First-principles data

Crystal & Symmetry & Case & Theory & Remark & Result \\
\hline
Pt2Ga2Al & P-3m1 & - & r²SCAN & - & density 11.44 g/cm³; energy above competing phases 28 meV/atom; cohesive energy 4.92 eV/atom; states at Fermi level 0.18 per eV per atom \\
Ba₇GdZr₂Ti₆O₂₃N & Cm & - & r²SCAN & - & density 6.07 g/cm³; energy above competing phases 38 meV/atom; cohesive energy 6.56 eV/atom \\
ZnAl₂Se₄ & I4̄ & (100) facet & r2SCAN+rVV10 & - & surface energy 0.71 J/m2 \\
Sr₃IrO₆ & P3̄1c & - & r²SCAN & - & shear modulus 35 GPa; Young's modulus 94 GPa \\
Ti₂SnO₆ & Fddd & - & HSE & - & volume 12.1 Å³/atom \\
ScCoAl & Pnma & - & GGA-PBEsol & - & volume 15.2 Å³/atom \\
ordered Ga₀.₇₅Al₀.₂₅Sb & P4̄3m & (100) facet & RPBE & relaxed again to a volume 8% larger than its try's & adsorption energy of C by RPBE 4.16 eV \\
RhAuBi₂ & P3̄m1 & - & r²SCAN & - & energy of formation -0.11 eV/atom \\